| Crystal | Space group | System | Method | Result |
|---|---|---|---|---|
| Sc3PtNi2 | P4/mmm | - | HSE06 hybrid DFT | near-Fermi-level density of states (DOS, window half-width ≈ 0.2 eV) 0.482 states/eV per atom |
| Al3PdHf2 | R-3m | - | HSE06 hybrid DFT | near-Fermi-level density of states (DOS, window half-width ≈ 0.2 eV) 0.503 states/eV per atom |
| NbHf3N4 | P-6m2 | - | r²SCAN+SOC | near-Fermi-level density of states (DOS, window half-width ≈ 0.2 eV) 0.343 states/eV per atom |
| NiNb | P21/m | constrained to the MoNi lattice | GGA-PBEsol | near-Fermi-level density of states (DOS, window half-width ≈ 0.2 eV) 0.989 states/eV per atom; Fermi-surface average of vF 3.277 10⁵ m/s; Drude plasma energy ħω_p averaged over directions 5.895 eV; ρ0λ averaged over transport directions 6.282 10⁻¹⁶ Ω m² |
| Sr2NiAuN | P4/mmm | - | SCAN+rVV10 | near-Fermi-level density of states (DOS, window half-width ≈ 0.2 eV) 0.473 states/eV per atom |
| CdIrSr2 | Cm | biaxially strained by +1.5% in the (001) plane | GGA-PBEsol | near-Fermi-level density of states (DOS, window half-width ≈ 0.2 eV) 0.699 states/eV per atom; Fermi-surface average of vF 3.911 10⁵ m/s; energy relative to the unstrained structure 4.991 meV atom⁻¹; average in-plane stress (σxx + σyy)/2 (tensile > 0) 1.516 GPa |
| TiZrB4 | Immm | - | LDA (VWN) | near-Fermi-level density of states (DOS, window half-width ≈ 0.2 eV) 0.119 states/eV per atom |
| ScNb2Mn3 | P4/mmm | at 2 GPa | GGA-PBEsol | near-Fermi-level density of states (DOS, window half-width ≈ 0.2 eV) 0.915 states/eV per atom; spin polarization ratio near the Fermi energy -43.76 %; largest on-site spin moment 0.564 μB |